Calculated properties

According to hybrid DFT (HSE06), a neutral Si vacancy (V$_{\mathrm{Si}}$) in GeSiSn$_{2}$ in P-3m1, #164 (supercell of 32 atoms) has an electronic DOS in a window of about ±0.4 eV centered on the Fermi energy of 0.237 states/eV per atom.
According to DFT-PBEsol, Al$_{3}$As$_{3}$Ga$_{2}$Sb$_{2}$ in I-4m2, #119 has a directionally averaged hole effective mass (harmonic mean) of 0.140 m₀, a polycrystalline shear modulus in the Voigt-Reuss-Hill approximation of 34.69 GPa, a Young's modulus (Voigt–Reuss–Hill average) of 87.75 GPa, a C$_{11}$ of 115.2 GPa and a C$_{12}$ of 24.83 GPa.
At the hybrid DFT (HSE06) level, S substituting for Cl (S$_{\mathrm{Cl}}$) (site 2 of 4) in gallium(I) tetrachloroaluminate (GaAlCl$_{4}$) in P2$_{1}$/c, #14 (substitution level 1/16) shows a calculated widest gap in the density of states around E$_{F}$ of 2.553 eV, a calculated gap between the highest occupied and lowest unoccupied levels of 1.538 eV and a cell spin magnetic moment of 1 Bohr magnetons.
According to DFT-PBEsol, a neutral Co-on-B antisite defect (Co_B) in CeCo3B2 in P6/mmm (36-atom cell) has an average outward breathing displacement of the defect's nearest neighbours of 0.211 Å and a maximum host-atom displacement of 0.285 Å.